First-principles data

formula & symmetry & case & method & remark & result \\
\hline
InGaZnO4 in the amorphous phase & - & In atom (bonded to 6 O; 3.93 Å from the defect) at an O vacancy (charge 0; the missing O was bonded to 1 In and 3 Zn; nearest metals In at 1.5 Å, Zn at 2.0 Å, Zn at 2.1 Å, Zn at 2.2 Å and Ga at 3.9 Å) & r2SCAN & such values missed their lab check, which had only other elements; a learned potential made the glass & ¹¹⁵In NMR quadrupolar coupling parameter C_Q -112 MHz; quadrupolar asymmetry 0.67 \\
α-quartz SiO2 & P3221 & H_{i} defect, N↑ − N↓ equivalent to 0 μB at q = +1 and 1 μB at q = 0 & HISS & one charge is never the lowest (negative U); one vibration describes it poorly; such values missed their lab check & Huang–Rhys factor in charge state +1, starting from the geometry of charge state 0 66; effective mode energy in charge state +1, one-dimensional +1/0 configuration coordinate 86 meV; effective mode energy in charge state 0, one-dimensional +1/0 configuration coordinate 34 meV \\